First-principles data

According to r2SCAN meta-GGA, Ti4Ni2P3 [Amm2, #38] has a real part of the dielectric function at 633 nm of 1.6 and a dielectric loss factor ε″ at 633 nm wavelength of 19. According to r2SCAN meta-GGA, Ti3Ru2Rh [P4/mmm] has a real part of the dielectric function at 633 nm of 15 and a dielectric loss factor ε″ at 633 nm wavelength of 28. According to r2SCAN meta-GGA, Ca2Pt5Cu2In [P4/mbm, #127] has a real part of the dielectric function at 633 nm of -4.2 and a dielectric loss factor ε″ at 633 nm wavelength of 19. At the r2SCAN meta-GGA level, UBe13 [Fm-3c, #226] shows a real part of the dielectric function at 633 nm of 2.7 and a dielectric loss factor ε″ at 633 nm wavelength of 17. According to r2SCAN meta-GGA, ScMg2HfPd4 [R-3m] has a real part of the dielectric function at 633 nm of -3.0 and a dielectric loss factor ε″ at 633 nm wavelength of 5.5. At the r2SCAN meta-GGA level, Sm2Ir3Ge5 [Ibam, #72] shows a real part of the dielectric function at 633 nm of 6.4 and a dielectric loss factor ε″ at 633 nm wavelength of 14. At the r2SCAN meta-GGA level, Mg2TiTaN4 [P2/m, #10] shows a real part of the dielectric function at 633 nm of 5.1 and a dielectric loss factor ε″ at 633 nm wavelength of 0.44. At the r2SCAN meta-GGA level, MgZr2Ni2 [P4/mbm] shows a real part of the dielectric function at 633 nm of -0.92 and a dielectric loss factor ε″ at 633 nm wavelength of 21.